formula; symmetry; system; method; remark; result
Zn4MnSe4Te; #82; cell parameters taken from Cd4MnSe4Te; PBEsol+DMFT; -; "largest lasting moment of a d shell in the paramagnet 4.880 μB; largest instantaneous moment of a d shell 4.893 μB"
CoAu3Al4; #164; cell parameters taken from CoAu3Sn4; PBEsol+DMFT; -; "largest lasting moment of a d shell in the paramagnet 0.251 μB; largest instantaneous moment of a d shell 1.399 μB; mass enhancement of the quasiparticles 1.187"
NiCrSb2; P63/mmc; on the lattice of NiWSb2; PBEsol+DMFT; -; "largest lasting moment of a d shell in the paramagnet 3.568 μB; largest instantaneous moment of a d shell 3.790 μB"
MgHfNi4; #216; -3.6% (001) biaxial strain; PBEsol+DMFT; -; "largest lasting moment of a d shell in the paramagnet 0.066 μB; largest instantaneous moment of a d shell 0.999 μB; mass enhancement of the quasiparticles 1.334"
Rh4Fe; R-3m; -; PBEsol+DMFT; -; "largest lasting moment of a d shell in the paramagnet 2.200 μB; largest instantaneous moment of a d shell 2.643 μB"
Sr2IrCoSi2; #115; -; PBEsol+DMFT; -; "largest lasting moment of a d shell in the paramagnet 0.091 μB; largest instantaneous moment of a d shell 1.349 μB; mass enhancement of the quasiparticles 1.075"
VMn3Se6; #148; -1.6% (0001) biaxial strain; PBEsol+DMFT; -; "largest lasting moment of a d shell in the paramagnet 3.999 μB; largest instantaneous moment of a d shell 4.113 μB"
CsCrSO6; P312; -; PBEsol+DMFT; -; "largest lasting moment of a d shell in the paramagnet 1.078 μB; largest instantaneous moment of a d shell 1.868 μB; mass enhancement of the quasiparticles 3.538"
Ba2CoPtN; #123; under 4 GPa; PBEsol+DMFT; -; "largest lasting moment of a d shell in the paramagnet 1.650 μB; largest instantaneous moment of a d shell 1.971 μB"
TiNBr; #166; +1.5% (0001) biaxial strain; PBEsol+DMFT; -; "largest lasting moment of a d shell in the paramagnet 0.045 μB; largest instantaneous moment of a d shell 1.312 μB"
Fe2Pd5; #71; -; PBEsol+DMFT; -; "largest lasting moment of a d shell in the paramagnet 2.901 μB; largest instantaneous moment of a d shell 3.025 μB"
CoPd; #166; under 10 GPa; PBEsol+DMFT; doubtful: the cells may be in different spin or electronic states, so their differences needn't come from the stated change; "largest lasting moment of a d shell in the paramagnet 1.840 μB; largest instantaneous moment of a d shell 1.948 μB"
Ir3Co; #139; uniaxial strain ε = +1% along [001]; PBEsol+DMFT; -; "largest lasting moment of a d shell in the paramagnet 0.492 μB; largest instantaneous moment of a d shell 1.565 μB; mass enhancement of the quasiparticles 1.345"
NiGeO3; #148; R-3 ordering, 62% unlike pairs; PBEsol+DMFT; not the ground state; "largest lasting moment of a d shell in the paramagnet 1.876 μB; largest instantaneous moment of a d shell 1.910 μB"
Mn4Co8SnPb3; #221; uniaxial strain ε = +1.6% along [001]; PBEsol+DMFT; -; "largest lasting moment of a d shell in the paramagnet 3.636 μB; largest instantaneous moment of a d shell 3.767 μB"
Sc3CoGa3Ge2; #189; -; PBEsol+DMFT; -; "largest lasting moment of a d shell in the paramagnet 0.083 μB; largest instantaneous moment of a d shell 1.391 μB; mass enhancement of the quasiparticles 1.064"